Computed values

According to r²SCAN+rVV10, a shorted capacitor of polar (Pca21) Hf0.5Zr0.5O2 (001) between Mo(110) electrodes (8 cation planes thick, ordered alloy, bcc Mo strained to fit the film, abrupt single-domain model, polarization counted from cubic fluorite, polarized from bottom to top, with one O vacancy between cation planes 6 and 7 from the bottom, on a site that is fourfold in the bulk, one per 79 Å², neutral cell, planes counted from the interface that the polarization points away from) (remark: not checked against measurements) has an average Bader charge of the cations in cation plane 1 of 2.44 e, an average Bader charge of the cations in cation plane 2 of 2.67 e, an average Bader charge of the cations in cation plane 3 of 2.67 e, an average Bader charge of the cations in cation plane 4 of 2.67 e, an average Bader charge of the cations in cation plane 5 of 2.67 e and an average Bader charge of the cations in cation plane 6 of 2.59 e.
According to PBE0-D3(BJ)//ωB97X-D3(BJ), electron-impact ion-pair formation from gas-phase MnH2 giving MnH⁺ and H⁻ (remark: not checked against measurements) has a minimum energy thermochemically required for the reaction at 0 K of 9.32 eV.
According to r²SCAN+rVV10, a neutral P atom on Si's site in hydrogen-covered silicon (110) surface (surface supercell of 1.25 nm²) has an average phosphorus–host bond length in the first atomic layer of the surface of 2.32 angstrom, an average phosphorus–host bond length (phosphorus in the second atomic layer) of 2.33 angstrom, an average bond length between P in the third atomic layer and its host neighbors of 2.35 angstrom, a mean length of the P atom's bonds to the host (in the fourth atomic layer) of 2.35 Å, an average bond length between a P atom in the sixth atomic layer and its host neighbors of 2.35 angstrom and a mean length of the P atom's bonds to the host (in the top atomic layer, without that site's H) of 2.28 Å.
According to ωB97M-V//r²SCAN+rVV10, the reaction O-Hf(NEt2)3* + H2O + H2O → O-Hf(NEt2)2(OH)* + HNEt2 + H2O (co-reactant's ligand exchange; following O-H* + Hf(NEt2)4 → O-Hf(NEt2)3* + HNEt2; the grafted Hf is bonded to one O and one OH of the surface) on low-cristobalite SiO2(101) with 4.9 single silanol groups per square nanometre (surface supercell of 1.63 nm²) (remark: not checked against measurements) has a co-adsorption energy of the two molecules in the initial state, with negative values meaning binding of -1.03 eV and an energy change from the separated reactants to the separated products, at the energetically preferred site found of -0.51 eV.
According to ωB97X-D3(BJ), gaseous RuOI⁺ (singlet, cation of: iodooxoruthenium) (remark: a ground state's spin is unsure) has a Hirshfeld charge on Ru of 0.84 e, a Hirshfeld charge on O of -0.07 e and a Hirshfeld charge on I of 0.23 e.
At the PBE0-D3(BJ) level, gaseous ZrCl2(NMe2)2 shows a permanent electric dipole moment of 4.01 D, an energy of the highest occupied molecular orbital of -6.83 eV, a theoretical energy difference between the LUMO and the HOMO of 5.68 eV, a zero-point vibrational correction of 434.2 kJ/mol, a standard molar entropy at 298 K of 510 J/(mol K) and a calculated harmonic wavenumber of the strongest IR absorption band of 2988 cm-1.
At the r²SCAN level, a Zn atom (bonded to 4 O; to 5 O without the defect; 3.35 Å from the defect) at interstitial H (charge -1; as a hydroxyl; nearest metals Ga at 2.2 Å, Zn at 2.4 Å, In at 2.7 Å, Ga at 2.8 Å and Zn at 2.9 Å) in low-density non-crystalline InGaZnO4 (mass density 5.53 g/cm³) (remark: not checked against measurements; a learned potential made the glass; metals trap two of the electrons, and in HSE06 such forms are almost never as stable as charge +1; includes a lasting rearrangement of the glass; without the cell's charged background, about 0.2 eV higher per unit of positive charge; with the core hole its sign may differ) shows a Zn 1s binding energy shift in the initial-state approximation, relative to the Zn mean in the pristine film of -0.53 eV and an initial-state ΔBE(Zn 1s) vs. the same atom without the defect of -0.58 eV.
According to PBEsol + Boltzmann transport with a constant mean free path, Pd5CdP [P4/mmm, No. 123] (geometry optimized at the r²SCAN level) (remark: the same calculation in r2SCAN missed its lab check; the mean Hall coefficient's sign depends on the scattering that is assumed) has a weak-field ordinary Hall coefficient at 295 K with the magnetic field along the a axis of 3.25 ×10⁻¹⁰ m³/C, a low-field ordinary RH (295 K, H ∥ c) of 0.133 ×10⁻¹⁰ m³/C and a direction-averaged ordinary low-field Hall coefficient RH at 295 K (negative for electrons) of 2.21 ×10⁻¹⁰ m³/C.
According to LDA, wurtzite AlN with Y on 16.7% of the cation sites ((0001) film at +3% biaxial strain, one quasi-random Al40Y8N48 cell, uniform polarization reversal through the layered hexagonal structure) (remark: not checked against measurements) has a transition-state energy for polarization switching, relative to the initial polar state of 183.6 meV per formula unit and an energy difference between the reversed and initial states at fixed dopant positions of 2.1 meV per formula unit.
At the PBEsol + a Boltzmann size-effect model level, L12 TaRh3 (orientation-averaged, single crystal, diffuse surface scattering (p = 0)) (remark: not checked against measurements; its bulk resistivity comes from a calculation that missed its lab check) shows a thin-film resistivity at 295 K and 5 nm thickness of 17.3 μΩ·cm, a thin-film resistivity at 295 K and 10 nm thickness of 12.9 μΩ·cm, a thin-film resistivity at 295 K and 20 nm thickness of 10.4 μΩ·cm and a thin-film resistivity at 295 K and 50 nm thickness of 8.87 μΩ·cm.
At the r²SCAN with HSE06 band edges level, a Fe interstitial in Si (remark: a lower state may be missing; a further charge may be stable) shows a max. stable charge state q of 1 e and a lowest stable net charge of 0.00 e.
According to r²SCAN+rVV10//rev-vdW-DF2, Al(CH3CH(CH3)O)(N(CH3)2) adsorbed on Al-terminated Al3Ti(110) (remark: the same calculation in rev-vdW-DF2 missed its lab check) has a ΔEf (vs. Al(s), CH4(g), H2O(g), NH3(g), H2(g)) of 1.24 eV.
According to ωB97M-V/SMD//B3LYP-D4 with no outer waters, TiCl(OH)4⁻ (aq) (TBP geometry, singlet) has a Wiberg index W_Ti–Cl of 0.36, a lowest Ti–OH Wiberg bond index of 0.85 and a largest Ti–hydroxide Wiberg bond order of 0.95.
According to HSE06, a vacant O site complexed with Y substituting for Hf in baddeleyite-type HfO2 (charge 0, spin 1/2, on the O site with 3 Hf at a mean 2.08 Å, about C1 symmetry, nucleus: O with 2 Hf at 2.02 to 2.04 Å and 1 Y at 2.23 Å, 3.68 Å from the atom with the most spin) has a ¹⁷O hyperfine coupling (Axx + Ayy + Azz)/3 of -6.45 MHz, an anisotropic ¹⁷O hyperfine coupling constant b (A∥ = a + 2b) of -1.85 MHz, an oxygen-17 quadrupole coupling constant (QCC) of 1.36 MHz, a ηQ of 0.42, a Voronoi spin population of the atom of 0.029 electrons and a PAW-sphere s spin population of the atom of 0.001 electrons.
At the PBE0-D3(BJ) level, the gas-phase reaction Ta(nPr)F4 → TaHF4 + propene (remark: not checked against measurements) shows a heat of reaction at 298 K (ΔH, negative if exothermic) of 140.2 kJ/mol and a ΔS(298 K, 1 bar) for the reaction of 163 J/(mol K).
According to HSE06 on r²SCAN+rVV10 geometries, hexagonal wurtzite GaN containing scandium on 33.3% of cation sites, arranged as whole columns along [0001] (homogeneous ferroelectric switching via the layered hexagonal (h-BN-like) state, Ga32Sc16N48 supercell, zero external stress) has a theoretical band-gap energy (at the transition state) of 2.66 eV.
At the RPBE//rev-vdW-DF2 level, Ni(111) with adsorbed CHC (remark: the same calculation in rev-vdW-DF2 missed its lab check) shows a formation energy referenced to gas-phase CH4 and H2 of 3.31 eV.
According to HSE06 on r²SCAN geometries, an In atom (bonded to 5 O; to 6 O without the defect; 2.34 Å from the defect) at an O vacancy (charge +2; the missing O was bonded to 3 In; nearest metals In at 2.3 Å, In at 2.5 Å, In at 3.0 Å, In at 3.2 Å and In at 3.3 Å) in amorphous In-Ga-Zn oxide (In:Ga:Zn = 5:1:6) (remark: such values missed their lab check, which had only other elements; a learned potential made the glass; includes a lasting rearrangement of the glass; the sign means little, as η is near 1) has a ¹¹⁵In nuclear quadrupole coupling constant (C_Q) of -286 MHz.
At the ωB97M-V without VV10//ωB97X-D3(BJ) level, gaseous YFCl2 (name: dichlorofluoroyttrium) (remark: not checked against measurements) shows an orientationally averaged static electronic polarizability of 9.32 Å^3.
At the r²SCAN level, polar Pca2₁ ZrO2 with cation-site fractions of 6.25% Gd and 6.25% Ta (relaxed lattice parameters and positions (zero stress), one Zr28Gd2Ta2O64 SQS, no configurational averaging) shows a direction-averaged clamped-strain static permittivity of 26.6, an εaa(0) at fixed strain, a being the long axis of 22.3, a static dielectric tensor component ε22 at constant strain of 29.1 and a static relative permittivity εr along the polar c-axis at constant strain of 28.4.
According to r²SCAN+rVV10//rev-vdW-DF2, the elementary step cyclo[C(CHCH3)CHCHCHCH]* → cyclo[C(CHCH2)CHCHCHCH]* + H* on the Mo(110) surface (remark: the same calculation in rev-vdW-DF2 missed its lab check) has an ETS − EIS, with the adsorbed reactant as initial state of 0.30 eV and an ETS relative to the gas-phase reactant of -3.82 eV.
At the LDA + Kubo-Greenwood on PBEsol geometries level, randomly placed Ti vacancies in TiSi [Pnma] (6.2 per 100 lattice sites, or 12% of the Ti sites, atoms at rest, averaged over directions) (remark: not checked against measurements; may be somewhat high, as the method gives the perfect crystal a resistivity too; the host has few or slow carriers, so it may be off severalfold) shows a residual (zero-temperature) resistivity of 181 μΩ·cm and a residual resistivity per unit defect concentration of 29 μΩ cm per % of sites.
According to harmonic transition-state theory on RPBE//rev-vdW-DF2, the reaction Ir(PF3)2* → Ir(PF3)* + PF3* on Ir(111) (remark: the saddle has no imaginary mode on a rigid slab) has a log10(kf/s⁻¹) at 200 °C of 5.6, a log10(kf/s⁻¹) at 300 °C of 6.8, a log10(kf/s⁻¹) at 400 °C of 7.6 and a base-10 logarithm of the per-site reverse rate constant in s⁻¹ at 300 °C and unit coverages of 7.2.
According to scalar-relativistic r²SCAN, the magnesium–cesium neutral-atom pair in isolation (head-on approach along the lowest potential curve found, at the stated c.m. energy) (remark: not checked against measurements) has an internuclear separation at closest approach for E = 1 eV of 2.772 angstrom, an internuclear separation at closest approach for E = 3 eV of 2.293 angstrom, an internuclear separation at closest approach for E = 10 eV of 1.820 angstrom, an internuclear separation at closest approach for E = 30 eV of 1.449 angstrom, an internuclear separation at closest approach for E = 100 eV of 1.063 angstrom and an internuclear separation at closest approach for E = 300 eV of 0.789 angstrom.